Calculations on Y3RhGa3Sn2 (P-62m) with DFT-r2SCAN yield an electrons per atom (filled shells, Ga 4p) of 2.2, a band centre from the Fermi level (filled shells, Ga 4p) of -3.55 eV, an electrons per atom (filled shells, Sn 5s) of 1.2, a band centre from the Fermi level (filled shells, Sn 5s) of -8.11 eV, an electrons per atom (filled shells, Sn 5p) of 2.9 and a band centre from the Fermi level (filled shells, Sn 5p) of -2.89 eV.